Calculated properties

Crystal; Symmetry; Functional; Remark; Magnetic moment [μ_B/atom]; experimental value
orthorhombic CsYW2O8; No. 49; HSE06 hybrid DFT; -; 0.00; -
monoclinic Na3AlCr2O6; No. 8; DFT (PBE); -; 0.00; -
hexagonal Fe3AuB2; No. 191; r2SCAN meta-GGA; -; 0.00; -
orthorhombic dimagnesium silicate; No. 74; r2SCAN meta-GGA; -; 0.00; -
orthorhombic LiAuO2; No. 47; r2SCAN meta-GGA; -; 0.00; -
NaBe2(BO3)F2; R32; r2SCAN+rVV10; -; 0.00; -
cubic NpMn2; No. 227; r2SCAN meta-GGA; -; 0.62; saturation moment per atom = 0.133 μB (Laves phase, polycrystal, 5 K, extrapolated to saturation)
monoclinic NaCrF3; No. 15; r2SCAN meta-GGA; -; 0.00; -
rhombohedral Mn2Fe3ZnGe2; No. 160; DFT (PBE); -; 0.18; -
orthorhombic EuTc5H4; No. 65; r2SCAN meta-GGA; -; 0.60; -
monoclinic VMo2C2; No. 12; r2SCAN meta-GGA; -; 0.00; -
monoclinic KNaO; No. 15; DFT (PBE); -; 0.00; -
monoclinic Ca2MnO3; No. 12; r2SCAN+U; -; 0.00; -
tetragonal BaMnPdAs2; No. 123; DFT (PBE); -; 0.00; -
TaIr2; Cmcm; r2SCAN meta-GGA; the magnetic order is undecided; 0.06; -
hexagonal TbHf2B6; No. 191; DFT (PBE); 4f moments left out; 0.00; -
monoclinic BiOsO4; No. 13; r2SCAN meta-GGA; -; 0.00; -
ZrIBr; Pmn21; r2SCAN+rVV10; -; 0.00; -
orthorhombic BaAuSn; No. 62; r2SCAN meta-GGA; -; 0.00; -
monoclinic SrCdSnO4; No. 14; r2SCAN meta-GGA; -; 0.00; -
trigonal Mn2VF6; No. 149; r2SCAN+U; -; 0.33; -
trigonal Li2UN2; No. 164; r2SCAN meta-GGA; -; 0.00; -
orthorhombic PbAuCl2F; No. 67; HSE06 hybrid DFT; -; 0.00; -
cubic ordered CsIn0.5Ga0.5Cl3; No. 225; r2SCAN+rVV10; -; 0.00; -